Calculated properties

rev-vdW-DF2 gives the band of the symmetric C-H stretch of CH3 bonded to Si (3 modes per cell) at the reacting site before the step O-SiMe3* + ZrCl4 → O-ZrCl3* + SiMe3Cl (earlier: SiMe3(NMe2) binds at O-H and loses NMe2 as HNMe2) on low-cristobalite SiO$_2$(101) (single-silanol coverage: 4.9 nm⁻²) (1.6 nm² cell) (remark: such values missed their lab check in r2SCAN+rVV10) an ω$_{harm}$ (intensity-weighted mean) of 2931 cm-1.